Calculations on AuRbSe [Cmcm, No. 63] with vdW-DF-C09 (remark: doubtful: it relaxed to a cell whose proportions differ from the given one's by over 8%) yield a reciprocal of the direction-averaged inverse hole effective mass of 0.789 m0.
With r2SCAN, we obtain for ZnTeO₄ [P2/c, No. 13] (remark: doubtful) a reciprocal of the direction-averaged inverse hole effective mass of 1.704 m0.
With r2SCAN+rVV10, we obtain for MgAlSiN3 [P21] a reciprocal of the direction-averaged inverse hole effective mass of 1.425 m0.
Calculations on LaBaNaBr₆ [P3, No. 143] with HSE06 (remark: doubtful) yield a reciprocal of the direction-averaged inverse hole effective mass of 0.879 m0.
Calculations on Li₄NaNBr₂ [R3̄m, No. 166] with TASK yield a reciprocal of the direction-averaged inverse hole effective mass of 1.383 m0.
Calculations on BeLiKTe₂ [P3m1, No. 156] with r2SCAN yield a reciprocal of the direction-averaged inverse hole effective mass of 0.518 m0.
With r2SCAN+SOC, we obtain for CsCu3SSe [P3m1] a reciprocal of the direction-averaged inverse hole effective mass of 0.653 m0.
With r2SCAN+rVV10, we obtain for BeZn3SeTe3 [Pmm2] (remark: doubtful) a reciprocal of the direction-averaged inverse hole effective mass of 0.427 m0.